DFT results

r2SCAN run on BaMo6Te6 [P-6], Sb substituting for Mo (site 1 of 2), 1 in 12 finished: total spin moment ms of the cell = 1 Bohr magnetons, largest atomic spin magnetic moment = 0.171 Bohr magnetons
r2SCAN run on ZrSHBr, neutral Br vacancy defect in a sheet, 48-atom supercell finished: total spin moment ms of the cell = 1 Bohr magnetons, largest atomic spin magnetic moment = 0.082 Bohr magnetons
PBEsol run on HfSe [I41md], Bi incorporated on the Hf sublattice, 1/18 substitution (remark: doubtful) finished: total spin moment ms of the cell = 0.400 Bohr magnetons, largest atomic spin magnetic moment = 0.035 Bohr magnetons
HSE06+D3(BJ) run on 1T-VSe2 [P-3m1], In incorporated on the vanadium sublattice, 1/9 substitution (remark: doubtful) finished: total spin moment ms of the cell = 3.508 Bohr magnetons, largest atomic spin magnetic moment = 2.197 Bohr magnetons
SOGGA run on rhombohedral NbKO3, Sn incorporated on the Nb sublattice, 1/7 substitution finished: total spin moment ms of the cell = 0.993 Bohr magnetons, largest atomic spin magnetic moment = 0.070 Bohr magnetons
BLYP run on ZrRb2ClBr5 [I4mm], neutral Cl vacancy defect, 36-atom supercell finished: total spin moment ms of the cell = 1 Bohr magnetons, largest atomic spin magnetic moment = 0.352 Bohr magnetons
EV93 run on RbCrS2O8 [P-3], P substituting for O (4-fold site), 1 in 24 (remark: doubtful: the run may have ended in a false, metastable or unconverged electronic or spin state) finished: total spin moment ms of the cell = 10 Bohr magnetons
HSE06 run on Sn2Gd2O7 [Fd-3m], Cl incorporated on the O sublattice (next to 4 Gd), 1/28 substitution (remark: doubtful) finished: total spin moment ms of the cell = 56.5 Bohr magnetons, largest atomic spin magnetic moment = 6.861 Bohr magnetons
r2SCAN+rVV10 run on monoclinic TaLaO4 [P21/c], Pb incorporated on the Ta sublattice, dopant: Pb, 25% finished: total spin moment ms of the cell = 1 Bohr magnetons, largest atomic spin magnetic moment = 0.415 Bohr magnetons
r2SCAN run on trirutile TiLi2F6, O incorporated on the F sublattice (site 1 of 2), dopant: O, 8.33% finished: total spin moment ms of the cell = 1 Bohr magnetons, largest atomic spin magnetic moment = 0.747 Bohr magnetons
DSH run on WBaN3 [P1], neutral Ba vacancy defect (site 1 of 2), 30-atom supercell (remark: doubtful: the run may have ended in a false, metastable or unconverged electronic or spin state) finished: total spin moment ms of the cell = 2 Bohr magnetons
PBEsol run on Ti4SnTe8 [R-3m], neutral C interstitial, 26-atom cell (remark: doubtful) finished: total spin moment ms of the cell = 0.217 Bohr magnetons, largest atomic spin magnetic moment = 0.067 Bohr magnetons
r2SCAN+SOC run on Mg2Ge3O8 [P63mc], neutral Mg vacancy (6-fold site), 26-atom cell finished: total spin moment ms of the cell = 2 Bohr magnetons, largest atomic spin magnetic moment = 0.345 Bohr magnetons, largest magnitude of the atomic orbital moment μL = 0.001 Bohr magnetons
r2SCAN+rVV10 run on Ca3ZnMnO6 [R-3c], Cu substituting for Zn, 1 in 4 (remark: not the ground state) finished: total spin moment ms of the cell = 13 Bohr magnetons, largest atomic spin magnetic moment = 2.608 Bohr magnetons
r2SCAN run on ULiO3 [R3c], Pb incorporated on the Li sublattice, 1/8 substitution finished: total spin moment ms of the cell = 9 Bohr magnetons, largest atomic spin magnetic moment = 1.257 Bohr magnetons
HSE06 run on zinc-blende SiGe, Nb incorporated on the Si sublattice, 1/27 substitution finished: total spin moment ms of the cell = 1 Bohr magnetons, largest atomic spin magnetic moment = 0.651 Bohr magnetons